1. bare, unpassivated (110) GaAs, surface As atom (bonded to 3 Ga, and to Ga of the adsorbate; 0.1 Å below the adsorbate-free surface's top heavy atom) beside intact adsorbed GaMe3, coverage 0.74 per nm²: PBEsol ΔSCF on r2SCAN+rVV10 geometries (remark: its lab check passed, but had no case like this; at best metastable, as a reacted form is lower) As 3d5/2 relative binding energy (substrate line set to zero) 0.01 eV
2. bare Si₀.₅Ge₀.₅(100) in the p(2×2) buckled-dimer reconstruction, As atom (in AsH2; bonded to 2 H, and to Si of the surface) of reacted AsH3 (split into AsH2 (on Si) and H (on Si)), coverage 0.82 per nm²: PBEsol ΔSCF on r2SCAN+rVV10 geometries (remark: not checked against measurements; one random arrangement of the alloy; other products may be lower) As 3d5/2 core-level shift with respect to As bound to 3 H atoms in gaseous AsH₃ -2.70 eV